Calculated properties

crystal  symmetry  case  lab value  functional  remark  result
AgIn  P3m1, no. 156  +1.6% [0001] uniaxial strain, lateral dimensions fixed  -  PBE  -  computed E_g 0.00 eV
trinickel silicide (Ni₃Si)  Pm3̄m, no. 221  -  -  LDA  -  volume 10.1 Å3/atom
Sr2NiTeO6  I4/m  +1% uniaxial strain along [001], other dimensions held  -  PBE  not the ground state  largest local magnetic moment (spin contribution) 1.550 Bohr magnetons; energy relative to the unstrained structure 0.739 meV per atom; σ_uniaxial (tensile > 0) 1.794 GPa
PbHgZn₃S₅  R3m, no. 160  -  -  PBEsol  -  formation energy per atom -0.53 eV atom⁻¹
ordered Hf₀.₂₅Zr₀.₇₅O₂  P4̄2m, no. 111  -  -  SevenNet-0 (machine-learned potential)  -  formation energy per atom -3.39 eV atom⁻¹
BiRuAl₂O₆  R3, no. 146  in the BiRuFe₂O₆ lattice  -  PBE  -  total magnetic moment per atom 0.10 μB/atom
WTaSe₄  P6̄m2, no. 187  -  -  PBE  -  density of electronic states g(E) within roughly 0.2 eV on either side of the Fermi level 0.428 states/eV per atom
Ga₇P₂As₅  R3m, no. 160  -  -  PET-OMat-S (machine-learned potential)  -  bulk modulus 64 GPa
LaOBiS2  P4/nmm  -  -  SevenNet-l3i5+D3(BJ) (machine-learned potential)  -  formation energy per atom -1.89 eV atom⁻¹
ordered Ge₀.₅Si₀.₅O₂  P6̄m2, no. 187  -  -  r2SCAN  -  electron effective mass 0.54 m0
Sr₂HfTaO₆  P4/mmm, no. 123  -  -  PBEsol  without LO-TO splitting  maximum zone-center phonon frequency (no LO-TO splitting) 793 1/cm
LiMg14FeO16  P4/mmm  -  -  PBEsol  -  volume 9.3 Å3/atom
Li2AgSb  Cmcm  +2.4% biaxial strain in the (001) plane  -  LDA  -  energy relative to the unstrained structure 4.771 meV per atom; mean in-plane stress σ_∥ (positive = tensile) 1.606 GPa
wurtzite aluminum antimonide  -  -  AlSb (zincblende, F-43m): electron mass 0.39 m_e  PBEsol  -  electron effective mass 0.15 m0
RuWCN  P6̄m2, no. 187  -  -  PET-OMat-S (machine-learned potential)  -  lowest zone-centre optic mode frequency (negative when imaginary) -168.8 1/cm
AuAg  P4/mmm, no. 123  -  -  EAM (force field)  without LO-TO splitting  maximum zone-center phonon frequency (no LO-TO splitting) 157 1/cm
Hf₃Nb₃C₄  P3m1, no. 156  -  -  MACE-MPA-0 (machine-learned potential)  -  volume 14.2 Å3/atom
Sn3Si4C5Ge2  Cm  at 1.5 GPa  -  r2SCAN  -  a-axis length 13.21 Å; unit cell dimension b 3.168 Å; lattice constant c 10.01 Å; ρ 5.343 g/cm³; mean NN distance 2.032 Å; shortest Si nearest-neighbour distance 1.817 Å
AgAl  P6̄m2, no. 187  -  -  PBEsol  -  density of electronic states g(E) within roughly 0.2 eV on either side of the Fermi level 0.258 states/eV per atom; ⟨v_F⟩ 9.838 10⁵ m/s
ordered Ge₀.₈₇₅Sn₀.₁₂₅  P3m1, no. 156  (0001) plane strained biaxially by +2%  -  PBEsol  -  volume 25.1 Å3/atom
Ag₃Cu₂NiIn₂  Amm2, no. 38  -  -  PBEsol  -  volume 15.5 Å3/atom
TaWAl10  P312  -  -  SevenNet-l3i5 (machine-learned potential)  -  formation energy per atom -0.19 eV atom⁻¹
Al₆P₅N  P31m, no. 157  -  -  LAK  -  hole eff. mass (directional harmonic avg.) 0.479 m0
alpha-zirconium  -  -  -  r2SCAN  -  density of electronic states g(E) within roughly 0.2 eV on either side of the Fermi level 0.847 states/eV per atom